DFT results

Task: estimate the r²SCAN result for F_O in amorphous In-Ga-Zn-O (In:Ga:Zn = 2:2:1) (parent site O, CN = 3: Ga 1.79 Å, In 2.10 Å, In 2.12 Å, Fermi level: CBM, references: ½F2, ½O2) (remark: a learned potential made the glass; not checked against measurements; one site in one model; in a larger cell the conduction band may take its electrons).
Answer: E_form, charge state -1 0.91 eV

Q: What does rev-vdW-DF2 give for Ru(dmpd) adsorbed on Ru(0001) (dmpd: 2,4-dimethylpentadienyl) (remark: this method missed its lab check)?
A: The formation energy referenced to solid Ru and gas-phase CH4 and H2 is 5.62 eV.